Task: estimate the RPBE result for a (001)-oriented surface of monoclinic RhBiSb in P2$_1$/c.
Answer: E$_{vac}$ − E$_F$ 4.2 eV

Task: estimate the DFT-r2SCAN result for CoTeO4 in P21/c.
Answer: maximum magnetic moment on an individual atom 2.57 Bohr magnetons, magnetisation μ$_{0M}$ 0.00 T and energy by which FM order is favored over the best competing order -24 meV per magnetic atom